Simulation summary

## Cd1 O8 Sn7 (Pmm2), 2D form, 1-layer
rVV10 results
remark: doubtful
electron affinity: 3.8 eV

## normal spinel MgAl2O4
AM05 results
computed widest gap near the Fermi level: 5.335 eV
computed gap between filled and empty levels: 5.335 eV